Relaxed structures from a DFT study of Ru on Ga's site in GaP (F-43m)

They can include metastable forms and reference structures, such as a clean host or a free molecule. Learned potentials proposed many of the starting structures, and made any amorphous part.

A periodic cell (Ga127P128Ru, charge +1), relaxed in HSE06:
256
Lattice="-10.9302 10.9302 10.9302 10.9302 -10.9302 10.9302 10.9302 10.9302 -10.9302" pbc="T T T"
Ga 10.93 8.198 -8.197
Ga 8.2 10.933 -8.194
P 12.296 6.832 -6.831
P 9.563 9.563 -6.831
P 6.834 12.3 -6.828
Ga 10.928 5.468 -5.466
Ga 16.392 5.462 -5.462
Ga 8.194 8.198 -5.468
Ga 5.468 10.933 -5.462
Ga 10.931 10.927 -5.466
P 6.83 4.101 -4.1
P 12.296 4.102 -4.098
P 4.099 6.831 -4.098
P 9.562 6.833 -4.1
P 6.831 9.563 -4.099
P 4.105 12.303 -4.098
P 9.564 12.293 -4.098
Ga 10.93 2.742 -2.732
Ga 16.389 2.726 -2.726
Ga 2.736 5.461 -2.733
Ga 8.196 5.468 -2.734
Ga 13.663 5.468 -2.731
Ga 5.465 8.198 -2.732
Ga 10.93 8.198 -2.732
Ga 2.736 10.934 -2.731
Ga 8.196 10.927 -2.731
Ga 5.471 13.669 -2.726
Ga 2.729 16.394 -2.731
P 1.365 1.366 -1.366
P 12.297 1.375 -1.365
P 17.763 1.367 -1.365
P 4.105 4.092 -1.367
P 9.564 4.102 -1.366
P 15.03 4.101 -1.365
P 1.368 6.829 -1.368
P 6.831 6.832 -1.366
P 12.298 6.833 -1.364
P 4.099 9.564 -1.367
P 9.562 9.562 -1.364
P 1.366 12.297 -1.367
P 6.83 12.294 -1.365
P 4.096 15.028 -1.365
P 1.364 17.76 -1.364
Ga 0 0.003 0.004
Ga 16.403 0.007 0.007
Ga 2.735 2.729 -0.002
Ga 8.202 2.732 -0.004
Ga 13.669 2.741 0.007
Ga 0.001 5.464 -0.003
Ga 5.468 5.462 -0.002
Ga 10.931 5.468 0.001
Ga 2.733 8.196 -0.003
Ga 8.194 8.197 0.004
Ga 5.461 10.928 0.003
Ga 10.928 10.927 0.001
Ga 2.73 13.659 0.003
Ga 8.19 13.654 0.007
Ga -0.001 16.392 0.004
Ga 5.456 16.388 0.007
Ga 2.729 19.126 0.001
P 1.365 -1.366 1.367
P 12.297 -1.365 1.376
P 17.763 -1.365 1.368
P -1.366 1.373 1.373
P 4.103 1.363 1.364
P 9.564 1.352 1.353
P 15.031 1.369 1.369
P 1.367 4.098 1.364
P 6.834 4.095 1.364
P 12.297 4.101 1.368
P 4.1 6.83 1.364
P 9.563 6.832 1.367
P 1.366 9.564 1.363
P 6.824 9.563 1.373
P 4.095 12.293 1.371
P 9.562 12.294 1.368
P 1.365 15.022 1.373
P 6.828 15.026 1.369
P -1.366 17.761 1.367
P 4.096 17.76 1.368
Ga 10.93 -2.733 2.743
Ga 16.389 -2.727 2.727
Ga 2.735 -0.003 2.729
Ga 8.202 -0.005 2.733
Ga 13.669 0.007 2.741
Ga 0.005 2.739 2.739
Ga 5.469 2.728 2.729
Ga 10.936 2.726 2.727
Ga 16.399 2.736 2.737
Ga -2.729 5.469 2.733
Ga 2.739 5.458 2.725
Ga 8.2 5.462 2.729
Ga 13.665 5.468 2.736
Ga 0 8.198 2.723
Ga 5.459 8.192 2.739
Ga 10.93 8.198 2.733
Ga 2.728 10.926 2.733
Ga 8.195 10.928 2.736
Ga -0.006 13.657 2.739
Ga 5.461 13.659 2.737
Ga 2.73 16.393 2.736
P 6.83 -4.1 4.101
P 12.296 -4.099 4.103
P 4.105 -1.367 4.093
P 9.564 -1.367 4.103
P 15.03 -1.365 4.101
P 1.367 1.364 4.098
P 6.834 1.363 4.095
P 12.297 1.367 4.101
P -1.366 4.113 4.113
P 4.101 4.096 4.096
P 9.564 4.092 4.093
P 15.033 4.102 4.102
P -4.085 6.832 4.113
P 1.367 6.83 4.09
P 6.833 6.83 4.098
P 12.296 6.831 4.099
P -1.368 9.565 4.09
P 4.084 9.563 4.113
P 9.564 9.564 4.099
P 1.365 12.282 4.113
P 6.827 12.293 4.102
P -1.368 15.031 4.098
P 4.095 15.025 4.102
Ga 10.928 -5.466 5.469
Ga 16.391 -5.463 5.463
Ga 2.736 -2.734 5.462
Ga 8.196 -2.734 5.469
Ga 13.663 -2.731 5.469
Ga 5.468 -0.003 5.463
Ga 10.931 0.001 5.469
Ga -2.729 2.733 5.47
Ga 2.739 2.724 5.458
Ga 8.2 2.729 5.463
Ga 13.665 2.736 5.468
Ga -5.465 5.469 5.47
Ga 0.027 5.467 5.468
Ga 5.473 5.458 5.458
Ga 10.931 5.461 5.462
Ga -2.731 8.225 5.468
Ga 2.73 8.17 5.468
Ga 8.201 8.196 5.465
Ga 13.659 8.199 5.465
Ga -0.028 10.928 5.468
Ga 5.464 10.926 5.47
Ga -2.74 13.671 5.458
Ga 2.728 13.662 5.47
Ga 8.195 13.659 5.468
P 12.296 -6.832 6.832
P 4.099 -4.098 6.832
P 9.562 -4.101 6.833
P 1.368 -1.368 6.83
P 6.831 -1.366 6.832
P 12.298 -1.364 6.833
P 4.1 1.364 6.83
P 9.563 1.366 6.832
P -4.085 4.113 6.832
P 1.367 4.09 6.831
P 6.833 4.098 6.83
P 12.295 4.098 6.832
P 4.107 6.83 6.831
P 9.565 6.829 6.83
P 15.025 6.832 6.832
P -4.108 9.565 6.831
P 6.834 9.564 6.832
P -1.368 12.305 6.831
P 4.084 12.282 6.832
P 6.824 15.022 6.833
P -1.31 6.888 6.889
P 1.309 9.507 6.889
Ga 10.93 -8.198 8.198
Ga 8.194 -5.469 8.199
Ga 5.465 -2.733 8.198
Ga 10.93 -2.733 8.198
Ga 2.733 -0.003 8.197
Ga 8.194 0.003 8.197
Ga 0 2.722 8.198
Ga 5.459 2.739 8.192
Ga 10.93 2.732 8.198
Ga -2.731 5.467 8.226
Ga 2.73 5.467 8.17
Ga 8.201 5.464 8.197
Ga -5.476 8.198 8.198
Ru 0 8.197 8.198
Ga 5.475 8.198 8.198
Ga 10.93 8.198 8.198
Ga -2.731 10.928 8.17
Ga 2.73 10.928 8.226
Ga 8.2 10.931 8.199
Ga -5.459 13.657 8.192
P 1.309 6.888 9.507
P -1.31 9.507 9.507
P 9.563 -6.832 9.564
P 6.831 -4.099 9.564
P 4.099 -1.367 9.564
P 9.562 -1.364 9.563
P 1.366 1.363 9.564
P 6.824 1.373 9.563
P -1.368 4.09 9.565
P 4.084 4.113 9.564
P 9.564 4.099 9.564
P -4.108 6.83 9.565
P 6.834 6.832 9.564
P -6.835 9.564 9.564
P 4.107 9.565 9.565
P 9.565 9.566 9.566
P -4.085 12.282 9.564
Ga 8.2 -8.194 10.933
Ga 5.468 -5.463 10.933
Ga 2.736 -2.732 10.934
Ga 8.196 -2.731 10.927
Ga 5.461 0.003 10.928
Ga 10.928 0.001 10.927
Ga 2.728 2.733 10.926
Ga 8.195 2.736 10.928
Ga -0.028 5.467 10.929
Ga 5.464 5.469 10.926
Ga -2.731 8.17 10.928
Ga 2.73 8.225 10.928
Ga 8.2 8.199 10.931
Ga -5.465 10.926 10.926
Ga 0.027 10.928 10.928
P 6.834 -6.829 12.301
P 4.105 -4.098 12.303
P 9.564 -4.099 12.293
P 1.366 -1.367 12.297
P 6.83 -1.365 12.295
P 4.095 1.37 12.294
P 9.562 1.367 12.295
P 1.365 4.113 12.283
P 6.827 4.102 12.294
P -1.368 6.83 12.306
P 4.084 6.832 12.283
P -4.085 9.563 12.283
Ga 5.471 -2.727 13.669
Ga 2.73 0.003 13.66
Ga 8.19 0.007 13.655
Ga -0.006 2.739 13.657
Ga 5.461 2.736 13.659
Ga -2.74 5.458 13.671
Ga 2.728 5.469 13.663
Ga 8.195 5.468 13.66
Ga -5.459 8.192 13.657
P 4.096 -1.365 15.028
P 1.365 1.373 15.023
P 6.828 1.369 15.027
P -1.368 4.098 15.032
P 4.095 4.102 15.025
P 6.824 6.832 15.023
Ga -0.001 0.003 16.392
Ga 5.456 0.007 16.389
Ga 2.73 2.736 16.393
P 1.364 -1.364 17.76
P -1.366 1.366 17.762
P 4.096 1.367 17.761
Ga 2.729 0.001 19.127

A periodic cell (Ga127P128Ru, net moment 1 μB), relaxed in HSE06:
256
Lattice="-10.9302 10.9302 10.9302 10.9302 -10.9302 10.9302 10.9302 10.9302 -10.9302" pbc="T T T"
P 9.563 9.563 -6.84
Ga 5.465 5.465 -5.464
Ga 10.93 5.477 -5.479
Ga 8.198 8.198 -5.471
Ga 5.477 10.93 -5.479
P 6.836 4.102 -4.1
P 12.296 4.108 -4.107
P 4.101 6.836 -4.1
P 9.566 6.835 -4.103
P 6.835 9.566 -4.103
P 4.107 12.296 -4.107
Ga 5.473 2.738 -2.732
Ga 10.931 2.739 -2.736
Ga 16.394 2.733 -2.731
Ga 2.738 5.473 -2.732
Ga 8.203 5.469 -2.734
Ga 13.662 5.469 -2.736
Ga 5.469 8.203 -2.734
Ga 10.932 8.2 -2.736
Ga 2.738 10.931 -2.736
Ga 8.2 10.932 -2.736
Ga 5.469 13.663 -2.736
Ga 2.733 16.394 -2.731
P 6.836 1.369 -1.366
P 12.295 1.37 -1.367
P 17.756 1.364 -1.364
P 4.131 4.131 -1.373
P 9.567 4.103 -1.366
P 15.028 4.101 -1.367
P 1.368 6.837 -1.366
P 6.845 6.845 -1.369
P 12.297 6.834 -1.367
P 4.103 9.567 -1.366
P 9.568 9.568 -1.368
P 1.37 12.296 -1.367
P 6.834 12.297 -1.367
P 4.101 15.028 -1.367
P 1.364 17.756 -1.364
P 1.394 1.394 -1.279
Ga 5.47 0.005 0.001
Ga 10.93 0 -0.001
Ga 8.201 2.736 0
Ga 13.662 2.736 0.001
Ga 2.783 2.783 0.01
Ga 0.004 5.47 0.001
Ga 5.486 5.486 0.003
Ga 10.932 5.469 0.002
Ga 2.736 8.201 0
Ga 8.206 8.206 0.003
Ga 0 10.93 -0.001
Ga 5.469 10.932 0.002
Ga 2.735 13.662 0.001
P 1.277 -1.277 1.281
P -1.277 1.278 1.281
P 6.834 -1.366 1.365
P 12.295 -1.368 1.367
P 4.112 1.378 1.365
P 9.566 1.368 1.367
P 15.027 1.367 1.365
P 1.378 4.112 1.365
P 6.839 4.105 1.368
P 12.297 4.103 1.369
P -1.366 6.834 1.365
P 4.105 6.839 1.368
P 9.568 6.836 1.37
P 1.368 9.566 1.367
P 6.836 9.568 1.37
P -1.368 12.295 1.367
P 4.103 12.297 1.369
P 1.366 15.027 1.365
Ga 5.46 -2.728 2.728
Ga 10.93 -2.736 2.735
Ga 16.387 -2.737 2.736
Ga 2.709 0.013 2.693
Ga 8.2 0 2.732
Ga 13.661 0.001 2.732
Ga 19.151 -0.013 2.693
Ga 0.013 2.709 2.693
Ga 5.474 2.737 2.736
Ga 10.931 2.736 2.735
Ga 16.401 2.729 2.728
Ga -2.728 5.46 2.728
Ga 2.737 5.474 2.736
Ga 8.202 5.469 2.737
Ga 13.664 5.467 2.737
Ga -0.001 8.2 2.732
Ga 5.469 8.203 2.737
Ga 10.932 8.2 2.74
Ga -2.736 10.93 2.735
Ga 2.736 10.931 2.735
Ga 8.2 10.932 2.74
Ga 0.001 13.661 2.732
Ga 5.467 13.665 2.737
Ga -2.737 16.387 2.736
Ga 2.728 16.401 2.728
Ga -0.013 19.152 2.693
P 6.826 -4.096 4.096
P 12.295 -4.103 4.105
P 4.08 -1.359 4.074
P 9.564 -1.367 4.099
P 15.026 -1.365 4.099
P 1.368 1.368 4.09
P 6.835 1.366 4.099
P 12.296 1.367 4.099
P 17.781 1.359 4.074
P -1.359 4.08 4.074
P 4.101 4.101 4.098
P 9.566 4.103 4.105
P 15.034 4.097 4.096
P -4.096 6.827 4.096
P 1.366 6.835 4.099
P 6.834 6.834 4.103
P 12.299 6.835 4.108
P -1.367 9.565 4.099
P 4.103 9.566 4.105
P 9.566 9.567 4.108
P -4.103 12.295 4.105
P 1.367 12.296 4.099
P 6.835 12.299 4.108
P -1.366 15.026 4.099
P 4.097 15.034 4.096
P 1.359 17.781 4.074
Ga 5.464 -5.464 5.465
Ga 10.929 -5.47 5.475
Ga 2.728 -2.728 5.452
Ga 8.195 -2.732 5.463
Ga 13.662 -2.731 5.466
Ga 0 0 5.454
Ga 5.454 0.001 5.451
Ga 10.93 0 5.465
Ga -2.728 2.728 5.452
Ga 2.732 2.732 5.46
Ga 8.199 2.731 5.466
Ga 13.666 2.732 5.463
Ga -5.464 5.465 5.465
Ga 0.001 5.454 5.451
Ga 5.465 5.465 5.466
Ga 10.932 5.47 5.475
Ga -2.732 8.195 5.463
Ga 2.731 8.199 5.466
Ga 8.199 8.199 5.472
Ga -5.47 10.929 5.475
Ga 0 10.93 5.465
Ga 5.47 10.932 5.475
Ga -2.731 13.662 5.466
Ga 2.732 13.666 5.463
P 6.83 -6.83 6.835
P 12.3 -6.836 6.845
P 4.094 -4.094 6.823
P 9.562 -4.097 6.833
P 1.365 -1.365 6.825
P 6.823 -1.365 6.823
P 12.297 -1.365 6.832
P -1.365 1.365 6.825
P 4.095 1.364 6.827
P 9.564 1.365 6.832
P -4.094 4.095 6.823
P 1.364 4.096 6.827
P 6.829 4.094 6.83
P 12.299 4.097 6.833
P -6.83 6.83 6.835
P -1.365 6.823 6.823
P 4.094 6.829 6.83
P 9.561 6.837 6.845
P -4.097 9.562 6.833
P 1.365 9.564 6.832
P 6.837 9.561 6.845
P -6.836 12.3 6.845
P -1.365 12.297 6.832
P 4.097 12.299 6.833
Ga 10.942 -8.203 8.229
Ga 8.197 -5.463 8.199
Ga 5.461 -2.732 8.194
Ga 10.929 -2.73 8.198
Ga 2.73 -0.002 8.195
Ga 8.192 -0.001 8.194
Ga -0.002 2.73 8.195
Ga 5.461 2.728 8.196
Ga 10.931 2.731 8.198
Ga -2.732 5.461 8.194
Ga 2.728 5.462 8.196
Ga 8.193 5.458 8.199
Ga -5.464 8.197 8.199
Ga -0.001 8.192 8.194
Ga 5.458 8.193 8.199
Ga 10.919 8.204 8.229
Ga -8.203 10.942 8.229
Ga -2.73 10.929 8.198
Ga 2.73 10.932 8.198
Ga 8.204 10.919 8.229
P 9.567 -6.826 9.566
P 6.83 -4.097 9.563
P 4.097 -1.367 9.563
P 9.56 -1.365 9.563
P 1.362 1.362 9.562
P 6.828 1.364 9.564
P -1.367 4.097 9.563
P 4.085 4.086 9.562
P 9.562 4.094 9.564
P -4.097 6.83 9.563
P 1.364 6.828 9.564
P 6.8 6.8 9.558
P -6.826 9.567 9.566
P -1.365 9.56 9.563
P 4.094 9.562 9.564
P 9.537 9.537 9.652
Ga 8.225 -8.224 10.919
Ga 5.476 -5.475 10.929
Ga 2.736 -2.736 10.932
Ga 8.195 -2.731 10.931
Ga 0 0 10.933
Ga 5.461 -0.001 10.932
Ga -2.736 2.736 10.932
Ga 2.724 2.724 10.933
Ga 8.194 2.729 10.931
Ga 5.445 5.445 10.934
Ga -5.476 5.476 10.929
Ga -0.001 5.462 10.932
Ga 10.926 5.46 10.931
Ga 8.148 8.148 10.941
Ga -8.225 8.225 10.919
Ga -2.731 8.195 10.931
Ga 2.729 8.194 10.931
Ga 5.46 10.926 10.931
P 6.852 -6.852 12.291
P 4.106 -4.105 12.297
P 1.368 -1.368 12.3
P 6.828 -1.366 12.299
P -1.368 1.368 12.3
P 4.095 1.363 12.3
P -4.106 4.106 12.298
P 1.363 4.095 12.3
P 6.825 4.092 12.299
P -1.367 6.828 12.3
P 4.092 6.825 12.299
P 9.552 6.819 12.295
P -6.852 6.852 12.291
P 6.819 9.552 12.295
Ga 5.463 -2.734 13.668
Ga 2.73 -0.002 13.67
Ga -0.002 2.73 13.67
Ga 5.461 2.728 13.667
Ga -2.734 5.463 13.668
Ga 2.728 5.461 13.667
P 4.095 -1.368 15.038
P 1.364 1.364 15.038
P -1.368 4.095 15.038
P 4.097 4.097 15.033
P 6.829 6.829 15.028
Ga 2.726 -2.726 16.414
Ga 0 0 16.413
Ga -2.726 2.727 16.414
Ga 2.732 2.732 16.402
P 1.36 -1.36 17.79
P -1.36 1.36 17.79
Ru 0 0.001 21.757

A periodic cell (Ga127P128Ru, charge -1), relaxed in r2SCAN:
256
Lattice="-10.9039 10.9039 10.9039 10.9039 -10.9039 10.9039 10.9039 10.9039 -10.9039" pbc="T T T"
P 9.54 9.54 -6.845
Ga 5.456 5.456 -5.455
Ga 8.187 8.187 -5.473
P 6.829 4.097 -4.096
P 12.266 4.099 -4.099
P 4.097 6.829 -4.096
P 9.547 6.823 -4.101
P 6.823 9.547 -4.101
P 4.099 12.266 -4.099
Ga 5.468 2.74 -2.729
Ga 10.907 2.734 -2.73
Ga 16.36 2.721 -2.716
Ga 2.74 5.468 -2.729
Ga 8.19 5.463 -2.733
Ga 13.631 5.457 -2.731
Ga 5.463 8.19 -2.733
Ga 10.909 8.184 -2.736
Ga 2.734 10.907 -2.73
Ga 8.184 10.909 -2.736
Ga 5.457 13.631 -2.73
Ga 2.721 16.36 -2.716
P 6.821 1.368 -1.364
P 12.266 1.368 -1.363
P 17.715 1.359 -1.357
P 9.546 4.096 -1.364
P 14.991 4.092 -1.364
P 4.165 4.165 -1.381
P 1.368 6.821 -1.364
P 6.849 6.849 -1.369
P 12.268 6.82 -1.366
P 4.096 9.546 -1.364
P 9.551 9.551 -1.369
P 1.368 12.266 -1.363
P 6.82 12.268 -1.366
P 4.092 14.992 -1.364
P 1.359 17.715 -1.357
P 1.452 1.451 -1.233
Ga 5.451 0.009 0.001
Ga 10.904 0 -0.002
Ga 8.182 2.732 -0.001
Ga 13.631 2.73 0.003
Ga 2.827 2.827 -0.008
Ga 0.009 5.451 0.001
Ga 5.499 5.499 0.001
Ga 10.907 5.459 0.003
Ga 2.732 8.182 -0.001
Ga 8.199 8.199 0.004
Ga 0 10.904 -0.002
Ga 5.459 10.907 0.003
Ga 2.73 13.631 0.003
P 4.102 1.384 1.357
P 9.543 1.365 1.363
P 14.992 1.363 1.361
P 1.384 4.102 1.357
P 6.826 4.1 1.365
P 12.268 4.096 1.368
P 4.1 6.826 1.365
P 9.548 6.824 1.37
P 1.365 9.543 1.363
P 6.824 9.548 1.37
P 4.096 12.268 1.368
P 1.364 14.992 1.361
Ga 2.675 -0.006 2.642
Ga 19.131 0.006 2.643
Ga -0.006 2.675 2.642
Ga 0.006 19.132 2.643
Ga 5.442 -2.722 2.722
Ga 10.904 -2.73 2.728
Ga 8.178 -0.003 2.723
Ga 13.63 0.003 2.723
Ga 5.46 2.727 2.724
Ga 10.904 2.73 2.729
Ga 16.366 2.722 2.722
Ga -2.722 5.442 2.722
Ga 2.727 5.46 2.725
Ga 8.185 5.457 2.732
Ga 13.63 5.458 2.737
Ga -0.003 8.178 2.723
Ga 5.457 8.185 2.732
Ga 10.906 8.183 2.743
Ga -2.729 10.904 2.728
Ga 2.73 10.904 2.729
Ga 8.183 10.906 2.743
Ga 0.003 13.63 2.723
Ga 5.458 13.63 2.737
Ga 2.722 16.366 2.722
P 6.809 -4.087 4.087
P 12.264 -4.091 4.096
P 4.062 -1.35 4.051
P 9.541 -1.364 4.089
P 14.989 -1.36 4.087
P 1.364 1.364 4.059
P 6.818 1.36 4.087
P 12.267 1.364 4.089
P 17.745 1.351 4.052
P -1.35 4.062 4.051
P 4.09 4.09 4.084
P 9.544 4.092 4.097
P 14.998 4.087 4.087
P -4.087 6.809 4.087
P 1.36 6.818 4.087
P 6.816 6.816 4.094
P 12.269 6.823 4.109
P -1.364 9.541 4.089
P 4.092 9.543 4.097
P 9.545 9.545 4.11
P -4.091 12.264 4.096
P 1.364 12.267 4.089
P 6.823 12.269 4.109
P -1.36 14.989 4.087
P 4.087 14.998 4.087
P 1.351 17.745 4.052
Ga 2.722 -2.722 5.427
Ga 0 0 5.417
Ga 5.433 -0.006 5.429
Ga 16.374 0.006 5.43
Ga -2.722 2.722 5.427
Ga 2.717 2.717 5.431
Ga -0.006 5.434 5.429
Ga 5.448 5.448 5.449
Ga 0.006 16.374 5.43
Ga 5.454 -5.454 5.454
Ga 10.907 -5.457 5.466
Ga 8.175 -2.727 5.451
Ga 13.631 -2.719 5.45
Ga 10.904 0 5.452
Ga 8.177 2.719 5.45
Ga 13.633 2.727 5.451
Ga -5.454 5.454 5.454
Ga 10.901 5.458 5.467
Ga -2.727 8.175 5.451
Ga 2.719 8.177 5.45
Ga 8.176 8.176 5.465
Ga -5.457 10.907 5.466
Ga 0 10.904 5.452
Ga 5.458 10.901 5.467
Ga -2.719 13.631 5.45
Ga 2.727 13.633 5.451
P 6.815 -6.815 6.824
P 12.274 -6.815 6.831
P 4.083 -4.083 6.803
P 9.538 -4.088 6.818
P 1.361 -1.36 6.797
P 6.805 -1.362 6.805
P 12.267 -1.36 6.816
P -1.36 1.361 6.797
P 4.081 1.357 6.803
P 9.541 1.36 6.816
P -4.083 4.083 6.803
P 1.357 4.081 6.803
P 6.807 4.076 6.808
P 12.269 4.088 6.818
P -6.815 6.815 6.824
P -1.362 6.805 6.805
P 4.076 6.807 6.808
P 9.533 6.816 6.832
P -4.088 9.538 6.818
P 1.361 9.541 6.816
P 6.816 9.533 6.832
P -6.815 12.275 6.83
P -1.36 12.267 6.816
P 4.088 12.269 6.818
Ga 10.948 -8.188 8.239
Ga 8.183 -5.456 8.187
Ga 5.447 -2.727 8.173
Ga 10.904 -2.725 8.179
Ga 2.72 -0.005 8.168
Ga 8.17 -0.003 8.173
Ga -0.005 2.72 8.168
Ga 5.441 2.714 8.171
Ga 10.904 2.725 8.179
Ga -2.727 5.447 8.173
Ga 2.714 5.441 8.171
Ga 8.164 5.436 8.175
Ga -5.456 8.183 8.187
Ga -0.003 8.17 8.173
Ga 5.436 8.164 8.175
Ga 10.861 8.189 8.24
Ga -8.188 10.948 8.238
Ga -2.725 10.904 8.179
Ga 2.725 10.904 8.179
Ga 8.189 10.861 8.24
P 9.545 -6.811 9.546
P 6.812 -4.088 9.54
P 4.084 -1.364 9.538
P 9.536 -1.362 9.541
P 1.353 1.353 9.535
P 6.808 1.358 9.54
P -1.364 4.084 9.538
P 4.056 4.056 9.535
P 9.537 4.083 9.54
P 6.74 6.739 9.523
P -4.088 6.812 9.54
P 1.358 6.807 9.54
P -6.811 9.545 9.546
P -1.362 9.536 9.541
P 4.083 9.536 9.54
P 9.457 9.457 9.675
Ga 8.229 -8.228 10.911
Ga 5.466 -5.466 10.906
Ga 2.729 -2.729 10.907
Ga 8.174 -2.727 10.907
Ga 0 0 10.908
Ga 5.445 -0.003 10.906
Ga -2.729 2.729 10.907
Ga 2.706 2.706 10.908
Ga 8.172 2.722 10.902
Ga -0.003 5.445 10.906
Ga 5.406 5.406 10.904
Ga -5.466 5.466 10.907
Ga 10.895 5.453 10.906
Ga 8.079 8.079 10.896
Ga -8.228 8.229 10.911
Ga -2.727 8.174 10.907
Ga 2.722 8.172 10.902
Ga 5.453 10.895 10.906
P 9.676 -9.678 12.121
P -9.679 9.677 12.12
P 6.841 -6.841 12.258
P 4.096 -4.096 12.269
P 9.54 -4.088 12.265
P 1.364 -1.364 12.274
P 6.808 -1.364 12.272
P -1.364 1.364 12.274
P 4.08 1.356 12.274
P 9.539 1.361 12.267
P -4.096 4.096 12.27
P 1.356 4.08 12.274
P 6.804 4.078 12.269
P -6.841 6.841 12.258
P -1.364 6.808 12.272
P 4.078 6.804 12.269
P 9.519 6.802 12.262
P -4.088 9.54 12.265
P 1.361 9.539 12.267
P 6.802 9.519 12.262
Ga 5.446 -2.726 13.641
Ga 2.721 -0.003 13.646
Ga -0.002 2.721 13.647
Ga 5.447 2.719 13.635
Ga -2.726 5.446 13.641
Ga 2.719 5.447 13.635
Ga 8.177 5.444 13.628
Ga 5.444 8.177 13.629
P 4.081 -1.365 15.012
P 1.359 1.359 15.013
P -1.365 4.081 15.012
P 4.088 4.088 14.997
P 6.814 6.814 14.988
Ga 2.71 -2.709 16.398
Ga 0 0 16.398
Ga -2.709 2.709 16.398
Ga 2.728 2.728 16.368
P 1.352 -1.351 17.78
P -1.351 1.351 17.78
Ru 0.002 0.003 21.566
